DFT results

ordered Pb3Zn2Se2Te0.5S2.5 (Pm, #6), constrained to the Pb6Sn4Se4TeS5 lattice by DFT (r2SCAN) → m_h* (harmonic average over directions) 0.792 m_0